First-principles data

RuSnSi₂As₅ (P1̄)
functional: r²SCAN+rVV10
formation energy: -0.1 eV per atom

Ti₂Mn₂GaC₃ (P6₃/mmc)
functional: r²SCAN
bulk modulus: 200 GPa

Ag₅Fe₃F₁₄ (R3̄m)
functional: r²SCAN
gain of the lowest order found, collinear or not, over the try's own: 10.1 meV per magnetic atom
gain of a non-collinear order with the crystal held: 11.5 meV per magnetic atom
angle between the nearest spins that lie on no one line: 120 °
gain of a non-collinear order over the lowest collinear one: 10.1 meV per magnetic atom
gain of a non-coplanar order over the lowest flat or collinear one: 0.0 meV per magnetic atom
lead of the lowest order, collinear or not, over parallel spins: 85 meV per magnetic atom

YCoB2O6 (P-1)
functional: r²SCAN+U
theoretical band gap: 1.6 eV

GaSbSe (P3m1)
functional: r²SCAN+D4
bulk modulus: 43 GPa

AgGa₂As (I4/mcm)
functional: r²SCAN+rVV10
density: 7.33 g/cm³
energy above competing phases: 423 meV/atom
cohesive energy: 2.88 eV/atom
states at Fermi level: 0.32 per eV per atom

Mg₂CoSe₃ (P2/m)
functional: r²SCAN+rVV10
density: 4.62 g/cm³
energy above competing phases: 98 meV/atom
cohesive energy: 3.77 eV/atom

W₄MnSi₂ (Cmme)
functional: r²SCAN
formation energy: -0.2 eV per atom

Co₂CuGa₄(201) slab (P4/mmm)
functional: r²SCAN
work function: 4.7 eV

Hf₇SiO₁₆ (P1)
functional: r²SCAN
bulk modulus: 172 GPa

safflorite (CoAs₂) (Pnnm), (101) surface, spin-paired calculation
functional: r²SCAN
work function: 5.0 eV

Co₃ZnAl₂ (P4/mmm)
functional: GGA-PBEsol
shear modulus: 117 GPa
Young's modulus: 293 GPa